| Compound | Theory | Remark | Harmonic free energy of adsorption at 10 Pa (200 °C) [eV] | Harmonic free energy of adsorption at 10 Pa (300 °C) [eV] | Harmonic free energy of adsorption at 10 Pa (400 °C) [eV] |
|---|---|---|---|---|---|
| CO2 adsorbed on Si-terminated Mo5Si3(110) | optB88-vdW//rev-vdW-DF2 | the same calculation in rev-vdW-DF2 missed its lab check on binding energies | 0.50 | 0.74 | 0.98 |
| WCl$_5$ on W(110) | optB88-vdW//rev-vdW-DF2 | the same calculation in rev-vdW-DF2 missed its lab check on binding energies; some starts fell apart, so it may be short-lived | -4.10 | -3.81 | -3.52 |